Calculated properties

InAs(110) (F-43m)/BeSe(110) (F-43m); r2SCAN+rVV10 with HSE06 band edges; hole barrier from InAs into BeSe 1.24 eV; electron barrier from BeSe into InAs -1.81 eV